Calculated properties

At the hybrid DFT (HSE06) level, a neutral hydrogen interstitial in LaCuGa (space group P31m) (27-atom cell) shows an electronic density of states near the Fermi level (within about 0.4 eV) of 0.430 states/eV per atom.
At the rev-vdW-DF2 level, Hf$_{3}$Ti$_{4}$N$_{7}$ (space group R$\bar{3}$m) shows an electronic density of states near the Fermi level (within about 0.4 eV) of 0.368 states/eV per atom.
At the DFT-PBEsol level, a neutral tantalum monovacancy (site 2 of 3) in Ta$_{3}$TiVC$_{5}$ (space group R3m) (40-atom cell) shows an electronic density of states near the Fermi level (within about 0.4 eV) of 0.336 states/eV per atom.
At the hybrid DFT (HSE06) level, a neutral Cr-on-W antisite in WCrMn4 (space group F-43m) (24-atom cell) shows an electronic density of states near the Fermi level (within about 0.4 eV) of 0.912 states/eV per atom.
According to r2SCAN+rVV10, an aluminum dopant on a cobalt site (site 2 of 3) in Ti$_{2}$Co$_{3}$Sn$_{2}$ (space group R3m) (1 in 12) has an electronic density of states near the Fermi level (within about 0.4 eV) of 0.267 states/eV per atom, a near-E$_{F}$ spin polarization of 44.07 %, a total spin moment per cell of 8 μB and a largest local magnetic moment (spin contribution) of 1.476 μB.
According to vdW-DF-cx, a neutral Al vacancy in Ti5AlSb2 (space group C2/c) (32-atom cell) has an electronic density of states near the Fermi level (within about 0.4 eV) of 1.083 states/eV per atom.
At the rVV10 level, a neutral selenium monovacancy (site 2 of 8) in TaNbW$_{2}$Se$_{8}$ (space group P3m1) (36-atom cell) shows an electronic density of states near the Fermi level (within about 0.4 eV) of 0.432 states/eV per atom.
At the DFT (r2SCAN) level, a gallium dopant on a silicon site in Zr$_{2}$TaSiC$_{4}$ (space group P3m1) (1 in 4) shows an electronic density of states near the Fermi level (within about 0.4 eV) of 0.286 states/eV per atom.
According to vdW-DF2, a neutral carbon monovacancy (site 3 of 5) in Zr$_{2}$Ta$_{2}$WC$_{5}$ (space group Cm) (30-atom cell) has an electronic density of states near the Fermi level (within about 0.4 eV) of 0.322 states/eV per atom.
According to DFT (r2SCAN), Ti4TaW13 (space group Cm) (middle pair) has an electronic density of states near the Fermi level (within about 0.4 eV) of 0.750 states/eV per atom.
At the MVS level, In2AlSb3 (space group P1) shows an electronic density of states near the Fermi level (within about 0.4 eV) of 0.344 states/eV per atom.
According to DFT-PBEsol, a platinum dopant on a palladium site in PdAu$_{7}$ (space group Fm$\bar{3}$m) (1 in 4) has an electronic density of states near the Fermi level (within about 0.4 eV) of 0.283 states/eV per atom.